Simulation summary

- 3C-silicon carbide, K dopant on a Si site, q = +1, 2S = 2, no scattering by free electrons or holes: PBEsol (partly with r²SCAN force constants) + T-matrix and Boltzmann transport (remark: the same calculation in r2SCAN missed its lab check on dopants that give free carriers; the defect's scattering is probably a little low; leaves out scattering by the defect's spin or reorientation; may not be converged in the phonon mesh) κL at 300 K with 1 × 10¹⁷ defects/cm³ 479 W/m·K, κL at 300 K with 1 × 10¹⁸ defects/cm³ 451 W/m·K, phononic thermal conductivity at 300 K with 1 × 10¹⁹ defects per cubic centimetre 345 W/m·K, lattice thermal conductivity κL (300 K, 1e20 defects/cm³) 171 W/m·K